We ran rev-vdW-DF2//r2SCAN+rVV10 on the etch step (*As)(*AsCl)(*Cl)2InCl → the surface without it + InCl3(g) (InCl3 leaving; once the site has reacted with 3 Cl2) on clean (110) surface of InAs (1.57 nm² supercell) (remark: not checked against measurements) and found that its energy of reaction with the products at infinite separation is 0.94 eV. When the etch step (*N)(*O)2SiF + HCl(g) → (*N)(*O)SiClF + *OH (HCl breaking the Si-O back bond) on amorphous Si$_{2}$N$_{2}$O surface with 1.7 NH$_{2}$/nm², 3.4 OH/nm² and 3.4 NH/nm² (Si site, starting neighbours F 1.59 Å, O 1.62 Å, O 1.62 Å, N 1.70 Å, the 1.62 Å bond breaks, 1.18 nm² surface cell) is calculated with rev-vdW-DF2//r2SCAN+rVV10 (remark: not checked against measurements; its edge-sharing tetrahedra may be unusually reactive; one patch of a glass that a learned potential made; one site of one small amorphous model; the surface is metastable, as it has a lower form), the product energy minus the sum of the isolated reactant energies is 0.17 eV. We ran optB88-vdW//rev-vdW-DF2 on HCHO(ads) → HCO(ads) + H(ads) on Me-amd-precovered (2.5 nm⁻²) Ir(111) (1.61 nm² cell, Me-amd: N,N'-dimethylacetamidinate) (remark: not checked against measurements) and found that its reaction energy for separately adsorbed reactants and products is -0.54 eV. We ran HSE06-D3(BJ)//r2SCAN+rVV10 on the etch step (*Ge)2(*SiCl)GeCl → the surface without it + GeCl2(g) (GeCl2 leaving, with its neighbour's Cl; once the site has reacted with 1 Cl2) on bare Si0.5Ge0.5(100), with buckled dimers (p(2×2)) (1.22 nm² cell) (remark: r2SCAN+rVV10 missed its lab check on desorption; for the first to leave a perfect terrace; one random arrangement of the alloy) and found that its reaction energy (products separated) is 5.08 eV. We ran RPBE//rev-vdW-DF2 on Rh(100): cyclo[C(CHCH$_{2}$)CH(O)CHCHCH]* → cyclo[C(CHCH)CH(O)CHCHCH]* + H* (remark: not checked against measurements) and found that its reaction energy for separately adsorbed reactants and products is 0.22 eV. We ran rev-vdW-DF2 on r2SCAN+rVV10 geometries on the reaction In-O + HBr → In-Br + H-O of one molecule with one In-O bond in In$_{2}$O$_{3}$ (amorphous) (a single bond of length 2.24 Å selected for low TS energy, target In bound to 5 O, departing O bound to 4 In at 97°, 101° and 135° from the bond) (remark: the same calculation in r2SCAN+rVV10 missed its lab check on reaction energies; a learned potential made the glass; other bonds change too; the search is unsure in glasses with a metal; the molecule falls apart with no barrier) and found that its energy of the product minus that of the free molecule plus the empty glass is 1.10 eV. We ran RPBE//r2SCAN+rVV10 on the etch step (*N)2(*NH)Si(OH) + H2O(g) → (*N)2Si(OH)2···*NH2 (H2O adding across the Si-N back bond (to *NH)) on amorphous Si3N4 with 4.3 NH2 and 4.3 NH per nm² (at the Si that starts bonded to O at 1.64, N at 1.71, N at 1.79 and N at 1.86 Å, 1.16 nm² cell) (remark: not checked against measurements; its edge-sharing tetrahedra may be unusually reactive; one patch of a glass that a learned potential made; one site of one small amorphous model; other bonds change too; the surface is metastable, as it has a lower form) and found that its product energy minus the sum of the isolated reactant energies is -0.62 eV. When the reaction Pt(CH3)2(cod)* + O* → Pt(CH3)2* + cyclo[CH(O)CH2CH2CHCHCH2CH2CH]* on Pt(111) (cod: 1,5-cyclooctadiene) is calculated with optB88-vdW//rev-vdW-DF2 (remark: this method puts whole depositions too far uphill), the reaction energy for separately adsorbed reactants and products is -0.19 eV. We ran RPBE//rev-vdW-DF2 on the reaction Zr(CH3O)(MeCp)(CH3)* → Zr(CH3O)(CH3)* + (MeCp)* on Al-terminated D023-ZrAl3(110) (remark: this method puts whole depositions too far uphill) and found that its reaction energy for separately adsorbed reactants and products is 0.47 eV. We ran r2SCAN+rVV10 on the etch step F2(g) → 2 F (near the surface, with no covalent bond to it), with none of the surface's bonds parted, where those two aren't free atoms, but lie 2.0 Å apart as the molecule's anion (the first reaction of F2 near the C-C back bond of (*C)3CH) on diamond(111) with one H on each top C atom (cell area 0.88 nm²) (remark: not checked against measurements; a state is metallic, and so sensitive to the k-mesh; the gas has taken charge in one state, which semilocal DFT tends to put too low) and found that its product energy minus the sum of the isolated reactant energies is -1.17 eV. We ran r2SCAN+rVV10 on the etch step (*O)3SiF + HF(g) + NH3(g) → (*O)2SiF2 + *OH + NH3(g) (HF breaking the Si-O back bond, with NH3 as the proton's relay) on amorphous SiO$_{2}$ with a free OH density of 1.4 nm⁻² (cleavage of the 1.66 Å bond of the Si initially coordinated by F at 1.58 Å and O at 1.62, 1.64 and 1.66 Å, cell area 1.45 nm²) (remark: not checked against measurements; one patch of a glass that a learned potential made; one site of one small amorphous model; other bonds change too; the surface is metastable, as it has a lower form) and found that its overall reaction energy (isolated reactants to isolated products) is -1.96 eV and its desorption energy of the gas-phase product is 0.61 eV. We ran rev-vdW-DF2 on the reaction HCN* → CN* + H* on Al/Ir-terminated IrAl(110) precovered with 15.6 Al per nm² (1.02 nm² cell) (remark: not checked against measurements; the surface itself rearranges) and found that its reaction energy for separately adsorbed reactants and products is 0.90 eV. When the reaction HfH(cyclo[CCHCHCHCH])(NH)Cl* → HfH(cyclo[CCHCHCHCH])Cl* + NH* on Hf/N-terminated HfN(100) is calculated with optB88-vdW//rev-vdW-DF2 (remark: this method puts whole depositions too far uphill), the reaction energy for separately adsorbed reactants and products is 1.32 eV. When the ligand transfer F* + AlCl(CH3)2 → Cl* + AlF(CH3)2, which hands Cl to a top Ga atom (originally bonded to 3 F and 2 O; already with 1 Cl in place of as many F) on fluorine-passivated β-Ga$_{2}$O$_{3}$(010) with 11.6 fluorine atoms per nm² (1.37 nm² supercell) is calculated with r2SCAN+rVV10 (remark: not checked against measurements; other bonds change too; the ligand ends on another atom; the surface is metastable, as it has a lower form), the reaction energy from the most strongly bound state found to the separated products is 2.42 eV. When the reaction Al(Me-amd)(C2H5)* → Al(C2H5)* + Me-amd* on Al/Cu-terminated θ-CuAl2(101) (Me-amd: N,N'-dimethylacetamidinate) is calculated with r2SCAN+rVV10//rev-vdW-DF2 (remark: this method puts whole depositions too far uphill), the reaction energy for separately adsorbed reactants and products is 0.34 eV. We ran r2SCAN+rVV10 on the reaction Si-O + NH3 → Si-NH2 + H-O of one molecule with one Si-O bond in Y$_{2}$Si$_{2}$O$_{7}$ (amorphous) (for cleavage of an individual 1.61 Å Si–O bond chosen for a low-lying transition state, target Si bearing 4 O, departing O shared by 1 Si and 2 Y at 88° and 141° to that bond) (remark: this method missed its lab check on reaction energies; a learned potential made the glass; other bonds change too; the search is unsure in glasses with a metal; the attacked bond doesn't fully break) and found that its energy of the product minus that of the free molecule plus the empty glass is 0.04 eV. When the reaction TaH2Cp2* → TaHCp2* + H* on N-terminated ε-TaN(10-11) is calculated with optB88-vdW//rev-vdW-DF2 (remark: this method puts whole depositions too far uphill; an adsorbate's ring lies on the surface, and has nearly left its metal), the reaction energy for separately adsorbed reactants and products is -0.63 eV. When the reaction SiI4* → SiI3* + I* on Co/Si-terminated CoSi2(110) is calculated with rev-vdW-DF2 (remark: not checked against measurements), the reaction energy for separately adsorbed reactants and products is -1.50 eV. We ran optB88-vdW//rev-vdW-DF2 on CH$_{3}$CH$_{2}$OH* → CH$_{3}$CH$_{2}$O* + H* on Ru(0001) with 1.3 1,5-cyclooctadiene molecules per nm² preadsorbed (1.59 nm² cell, cod: 1,5-cyclooctadiene) (remark: not checked against measurements) and found that its reaction energy for separately adsorbed reactants and products is -0.67 eV. When the ligand transfer F* + Hhfac → hfac* + HF, which hands hfac to a top Zr atom (originally bonded to 6 F) on a-ZrF$_{4}$ (1.39 nm² supercell) is calculated with rev-vdW-DF2//r2SCAN+rVV10 (remark: not checked against measurements; one site of one small amorphous model; other bonds change too), the overall reaction energy, separated reactants to separated products is 0.23 eV and the product desorption energy is 0.53 eV. We ran rev-vdW-DF2 on the reaction Ru(chd)(CO)3* → Ru(CO)3* + chd* on Al/Ru-terminated RuAl(110) (chd: 1,3-cyclohexadiene) (remark: this method puts whole depositions too far uphill) and found that its reaction energy for separately adsorbed reactants and products is -0.45 eV. We ran rev-vdW-DF2 on r2SCAN+rVV10 geometries on the reaction S-S + NH3 → S-NH2 + H-S of one molecule with one S-S bond in GeS$_{2}$ (amorphous) (lowest of all such bonds tested) (remark: the same calculation in r2SCAN+rVV10 missed its lab check on reaction energies; a learned potential made the glass) and found that its energy of the product minus that of the free molecule plus the empty glass is -0.31 eV. When the reaction Ti(N(CH3)2)4* + H* → Ti(N(CH3)2)3* + HN(CH3)2* on Si/Ti-terminated Ti5Si3(0001) is calculated with optB88-vdW//rev-vdW-DF2 (remark: this method puts whole depositions too far uphill; the program warned about an electronic state), the reaction energy for separately adsorbed reactants and products is 0.44 eV. We ran HSE06-D3(BJ)//r2SCAN+rVV10 on the etch step SF6(g) → 2 F (each on 1 In) + SF4 (near the surface, with no covalent bond to it) (SF6 breaking its S-F bond) on clean (110) surface of InP (1.47 nm² supercell) (remark: not checked against measurements; its electronic state is in doubt) and found that its reaction energy with the separated reactants as the zero of energy is -0.56 eV. We ran r2SCAN on r2SCAN+rVV10 geometries on the reaction Nb-O + H2 → Nb-H + H-O of one molecule with one Nb-O bond in Nb$_{2}$O$_{5}$ (amorphous) (local geometry of one site picked for low-energy transition and final states: 1.88 Å bond from the attacked Nb (5 O ligands) to the leaving O (bound to 2 Nb, 99° apart)) (remark: the same calculation in r2SCAN+rVV10 missed its lab check on reaction energies; a learned potential made the glass; other bonds change too; the search is unsure in glasses with a metal; reducing the cations instead may be far more favourable; the attacked bond doesn't fully break) and found that its energy of the product minus that of the free molecule plus the empty glass is -0.23 eV. We ran RPBE//r2SCAN+rVV10 on the etch step (*Ge)GeF3 + F(g) → *Ge• + GeF4(g) (F• breaking the last Ge-Ge back bond) on Ge(111), with one H on each top Ge atom (1.25 nm² cell) (remark: not checked against measurements) and found that its ΔE (separated reactants → separated products, best site) is -2.63 eV. When the reaction Ga(C2H5)3(g) + NH2* → NH(Ga(C2H5)2)* + C2H6(g) (exchange with a surface group; the two bonds swap partners) at a surface In atom on otherwise uncovered (10-10) surface of InN (H on an adjacent N, 1.61 nm² surface cell) is calculated with r2SCAN+rVV10 (remark: not checked against measurements; other bonds change too; the surface rearranged as it relaxed), the reaction energy ΔE, separated reactants → separated products is 0.01 eV, the E$_{rxn}$ with the gaseous product still adsorbed, relative to the separated reactants is -0.44 eV and the desorption energy of the gaseous product is 0.45 eV. When the reaction Se-Se + H2O → Se-OH + H-Se of one molecule with one Se-Se bond in amorphous As2Se3 (at one 2.31 Å bond picked as typical, with the attacked Se bonded to 1 Se and 1 As, and the leaving Se to 1 Se and 1 As at an angle of 103° to the bond) is calculated with rev-vdW-DF2 on r2SCAN+rVV10 geometries (remark: the same calculation in r2SCAN+rVV10 missed its lab check on reaction energies; a learned potential made the glass), the energy of the product minus that of the free molecule plus the empty glass is 1.00 eV. When CH$_{3}$OH* + I* -> CH$_{3}$O* + HI* on Mo (111) is calculated with r2SCAN+rVV10//rev-vdW-DF2 (remark: not checked against measurements), the reaction energy for separately adsorbed reactants and products is 1.42 eV. When the elementary step SiH$_{3}$CH$_{3}$* → SiH$_{2}$CH$_{3}$* + H* on the Si termination of Mo$_{3}$Si(110) at 7.4 nm⁻² Br precoverage (supercell area of 1.35 nm²) is calculated with rev-vdW-DF2 (remark: not checked against measurements), the reaction energy for separately adsorbed reactants and products is 0.28 eV. We ran r2SCAN+rVV10 on the reaction O-Hf(C5H5)(NMe2)2* + O → O-HfO(C5H5)(NMe2)* + NMe2 (ligand's substitution by a radical; following O-H* + HfCp(NMe2)3 → O-Hf(C5H5)(NMe2)2* + HNMe2; the grafted Hf is bonded to two O of the surface) on m-HfO$_{2}$(-111) surface with mixed hydroxylation, 2.3 bridging and 2.3 terminal OH per nm² (1.31 nm² supercell) (remark: not checked against measurements; other bonds change too) and found that its reaction energy ΔE, separated reactants → separated products is -2.64 eV. We ran RPBE//rev-vdW-DF2 on H transfer from adsorbed CHC to the Mo/Si-terminated tetragonal MoSi$_{2}$(110) surface to give C2* and H* (remark: not checked against measurements) and found that its reaction energy for separately adsorbed reactants and products is 0.28 eV.